Computed values

According to r²SCAN on HSE06 geometries, Cr replacing Al in w-AlN (charge +2, spin 1/2, about Cs symmetry, nucleus: Al with 4 N at 1.87 to 1.97 Å, 3.16 Å from the atom with the most spin, mean of 2 alike) (remark: the isotropic part lacks core polarization) has an isotropic ²⁷Al hyperfine coupling a of 14.8 MHz and an axial ²⁷Al hyperfine coupling b (A∥ = a + 2b) of 1.50 MHz. According to r²SCAN with semicore states, an O atom (bonded to 1 In and 2 Zn at 1.89 to 2.09 Å) in a-InGaZnO (In:Ga:Zn = 1:1:4) (melt-quench model no. 5, without defects) (remark: such values missed their lab check; a learned potential made the glass) has a quadrupole coupling C_Q of ¹⁷O of 2.20 MHz. According to harmonic transition-state theory on r²SCAN+rVV10//rev-vdW-DF2, the formation of SiH2N(C(CH3)(NCH(CH3)2))(CH(CH3)2)* and H* from SiH3N(C(CH3)(NCH(CH3)2))(CH(CH3)2)* on the NiSi2(111) surface terminated by Si atoms (remark: the same calculation in rev-vdW-DF2 missed its lab check on barriers; a lower, chelated state may have been missed) has a log10 of the forward rate constant in s⁻¹ (200 °C) of 4.1, a log10 of the forward rate constant in s⁻¹ (300 °C) of 5.2 and a log10 of the forward rate constant in s⁻¹ (400 °C) of 6.0. At the LAK on r²SCAN geometries level, an O vacancy holding one H (charge 0; as H on metal; the missing O was bonded to 2 Ga and 1 Zn; nearest metals Zn at 1.6 Å, Ga at 1.9 Å, Ga at 2.7 Å, Zn at 2.8 Å and Zn at 3.6 Å) in low-density amorphous InGaZnO4 (5.24 g/cm³) (remark: not checked against measurements; a learned potential made the glass; this form is never the stable one in HSE06) shows a standard deviation of the whole ESR pattern from In, Ga and H hyperfine splittings of 108.0 mT, a standard deviation of the whole ESR pattern from In, Ga and H hyperfine splittings (without the nucleus that adds most) of 5.5 mT and a participation ratio of the spin (as a share of a cell of about 170 atoms) of 0.032. According to r²SCAN+rVV10, the band of the Al-Cl stretch of Cl bonded to Al (one mode per cell) at the reacting site after the step AlCl3 → AlCl2* + Cl* on Ir(111) with no preadsorbed species (simulation cell of 1.0 nm²) (remark: the product may have lower forms) has a mean length of the stretching bonds of 2.091 Å and a Cartesian force constant between the bond's two atoms (along the bond) of 14.7 eV/Å². According to r²SCAN+rVV10, Cs single atom on free-standing 1L h-BN with a four-atom vacancy cluster (one N plus three neighbours) terminated by 6 H, one per rim atom (adsorption configuration, supercell of 74 atoms excluding the adatom) has a highest filled level relative to the vacuum (on the atom's side) of -2.32 eV and a lowest empty level relative to the vacuum (on the atom's side) of -1.53 eV. At the HISS level, an O vacancy with added H near the interface of orthorhombic Hf0.5Zr0.5O2(100) on amorphous SiO2 (1.9 Å into the amorphous SiO2 from interface 1) (remark: one site in one model; the passivant doesn't stay bonded at the defect; not checked against measurements) shows a passivation reaction energy (negative if exothermic) exchanging atoms with H2 molecules (Fermi level at mid-gap of orthorhombic Hf0.5Zr0.5O2) of -1.48 eV. At the r2SCAN level, an O atom (bonded to 2 Ga and 1 Zn; 3.85 Å from the defect) (the higher in shift of 2 such) at interstitial H (charge +1; as a hydroxyl; nearest metals Zn at 2.4 Å, Zn at 2.5 Å, Ga at 2.6 Å, Zn at 2.7 Å and Ga at 3.0 Å) in amorphous gallium zinc oxide with an atomic Ga:Zn ratio of 2:1 (remark: not checked against measurements; a learned potential made the glass; includes a lasting rearrangement of the glass; without the cell's charged background, about 0.2 eV higher per unit of positive charge; with the core hole its sign may differ) shows an initial-state O 1s binding-energy shift (relative to its element's mean in the defect-free film) of -0.03 eV and an initial-state O 1s binding-energy shift (relative to the same atom without the defect) of 0.14 eV. At the ωB97M-V/C-PCM//B3LYP-D4 level, aq. H2O2 oxidation of GeH2(SiH3)-SiH3 (Ge-Si bond, SiGe cluster model) (single-step oxidation, etchant concentration 1 mol L⁻¹, no added explicit H2O) (remark: this method missed its lab check) shows a Gibbs energy of the reactant complex relative to the separated reactants (25 °C) of 33.5 kJ/mol, a Gibbs energy of the transition state relative to the separated reactants (Ge-O forms, Si-O forms, Ge-Si breaks and O-O breaks, 25 °C) of 169.0 kJ/mol and a Gibbs energy of the product complex relative to the separated reactants (25 °C) of -404.6 kJ/mol. According to ωB97M-V/SMD//B3LYP-D4, the second intermediate in the aqueous oxidation of the Si-Ge bond of Si(OH)2-Ge on an edge of a ten-atom cage cut from silicon and capped with H, as on a (100) face, with Si elsewhere (a cluster model of SiGe) by H2O2 (3 further explicit waters, etchant at 1 mol/L, multistep oxidation; at this point: adduct) has a Si-Ge Wiberg bond order (bond to the leaving group) of 0.87, an intrinsic atomic orbital charge on the central Si of 1.13 e and an intrinsic atomic orbital charge on the leaving Ge of -0.14 e. According to LAK on r²SCAN geometries, an In atom (bonded to 5 O at 2.05 to 2.23 Å) in amorphous indium zinc oxide with an atomic In:Zn ratio of 2:1 (melt-quench model no. 3, without defects) (remark: such values missed their lab check, which had only other elements; a learned potential made the glass) has a quadrupole coupling C_Q of ¹¹⁵In of -221 MHz. At the r²SCAN+rVV10//rev-vdW-DF2 level, the reaction Sc(Me-amd)Cp2* → Sc(cyclo[CCHCHCHCH])(Me-amd)(Cp)* + H* on Al/Sc-terminated Al3Sc(111) precovered with 3.4 C2H5 per nm² (2.03 nm² cell, Me-amd: N,N'-dimethylacetamidinate) (remark: the same calculation in rev-vdW-DF2 missed its lab check on clean surfaces' barriers) shows an activation barrier from the adsorbed reactant of 1.45 eV and an energy of the transition state relative to the gas-phase reactant of 0.61 eV. According to B3LYP-D4/C-PCM, the intermediate (IM) on the aqueous-phase pathway for Ga–N bond breaking by HF in the GaCl2(H2O)-NHGa(OH)2(H2O) cluster model of GaN (3 further explicit waters, etchant at 1 mol/L, a path on which the metal first binds the new group; at this point: with the bond whole and a new group other than water on the metal) has a Ga-N distance (bond to the leaving group) of 1.951 Å, a Ga-F distance (new bond) of 1.829 Å and an angle between the new bond and the bond to the leaving group of 109 degrees. At the HSE06 (partly with r²SCAN force constants) + T-matrix level, interstitial F in zinc-blende InP (F-43m) (charge -1) (remark: not checked against measurements; the defect's scattering is probably a little low; a charged defect's resonance can depend on the cell's size) shows a lowest resonant phonon-scattering frequency (sharp or broad, from the scattering phase shifts) of 3.2 THz. According to RPBE on rescaled r²SCAN geometries, a free-standing 1.05 nm thick (10-11) film of Re (P63/mmc) (10 atomic layers, both faces Re-terminated and cut 0.35 Å above the next layer) has a density of states at the Fermi level of 0.910 states/(eV atom). At the r²SCAN+rVV10 level, a short-circuited metal-insulator-metal stack (metal: Ta(111), insulator: wurtzite Al0.86B0.14N(0001)) (film of 8 cation monolayers, minority cations ordered in zigzag chains, bcc Ta strained in-plane to the film, single-domain) (remark: not checked against measurements; an electrode reconstructed; an interface reacted) shows an out-of-plane polarization in the film's middle as a share of the bulk's of 100 %. According to HSE06, C on O's site next to Ta on Hf's site in monoclinic HfO2 (P21/c) (charge 0, spin 1/2, on the O site with 4 Hf at a mean 2.20 Å, about C1 symmetry, nucleus: C with 1 Ta at 2.03 Å and 3 Hf at 2.25 to 2.34 Å, part of the defect and with the most spin) (remark: this charge is never the stable one) has an isotropic ¹³C hyperfine coupling a of 29.2 MHz, an axial ¹³C hyperfine coupling b (A∥ = a + 2b) of 57.6 MHz, a net spin on the atom (in its Voronoi cell) of 0.692 electrons, a net s spin on the atom (in its PAW sphere) of 0.016 electrons and a net p spin on the atom (in its PAW sphere) of 0.337 electrons. According to ωB97M-V/C-PCM//B3LYP-D4, the aqueous cleavage of the Zn-O bond of Zn(OH)(H2O)2-OIn(OH)2(H2O) (a cluster model of an oxide of In, Ga, Zn or Sn, such as IGZO or ITO) by acid hydrolysis with H3O⁺ (3 further explicit waters, etchant at 1 mol/L, hydrolysis) (remark: this method missed its lab check; the change with temperature is unreliable; the metal has fewer neighbors than in many solids, so may react far more easily than its film; the metal may hold too few waters; ωB97M-V's barriers on metals are below measured ones; forms with a further bridge, which can be much lower, were left out) has a log10 of the Eyring rate per bond in s⁻¹ (80 °C, 1 mol/L of etchant) of 9.2 and a log10 of the Eyring rate per bond in s⁻¹ (160 °C, 1 mol/L of etchant) of 9.8. According to rev-vdW-DF2, the dissociation of adsorbed SiH2SiH2 into 2 adsorbed SiH2 on Si-terminated HfSi(210) (b < c < a setting) (remark: this method missed its lab check) has an activation barrier from the adsorbed reactant of 0.85 eV. According to HSE06, an interstitial Ar atom in indium aluminum arsenide (In3AlAs4) (P-43m) (ordered alloy) (remark: the carriers may be the host's own; a charge may not be stable; a lower state may be missing; spin-orbit coupling matters here, and is left out; this method missed its lab check) has a transition level above valence band (+2/0) of 0.23 eV and a transition level below conduction band (+2/0) of 0.81 eV. At the BEEF-vdW on rev-vdW-DF2 geometries level, an ordered monolayer of the aminosilane C22H49NSi (O-H* + R-SiMe2(NMe2) → O-SiMe2R* + HNMe2, R = octadecyl) on hydroxylated wurtzite ZnO(0001), with 5.6 bridging OH per nm² (remark: this kind of calculation missed its lab check; the polar slab has an unscreened field) shows a packing density with the lowest energy per molecule (out of 2.22 and 2.77) of 2.22 molecules/nm². According to r2SCAN, a Ge vacancy defect near the (001) Ge/GeO2 interface (0.1 Å into the amorphous GeO2 from interface 2, at a site bonded to 1 Ge + 3 O, Fermi level at the VBM of Ge, against Ge) (remark: one site in one model; includes a wider rearrangement of the stack; the carrier is trapped on other atoms nearby; not converged with the cell's size; not checked against measurements) has a formation energy (charge +1) of 1.26 eV. According to CCSD(T)//ωB97X-D3(BJ), the gas-phase ion-pair formation e⁻ + GaCl3(SMe2) → GaCl2(SMe2)⁺ + Cl⁻ + e⁻ (remark: not checked against measurements) has a thermochemical threshold energy at 0 K of 7.36 eV. According to r²SCAN+rVV10 on rev-vdW-DF2 geometries, an ordered monolayer of the amine C18H39N (R-NH2 → RNH2*, R = octadecyl) on bare Rh(111) (remark: not checked against measurements; a small difference, which magnifies errors) has a reaction energy per added molecule (on going from 4.02 to 4.60 per nm², negative if favourable) of -1.4 eV and a reaction energy per added molecule (on going from 4.60 to 5.36 per nm², negative if favourable) of -1.3 eV.